DFT results

Ga$_4$NP$_3$ in P3m1 | GGA-PBEsol | softest optical mode frequency at q = 0 (negative if unstable) 62.62 cm⁻¹
CuPN2 in I-42d, -0.8% biaxial strain in the (110) plane | r²SCAN | static dielectric constant κ 10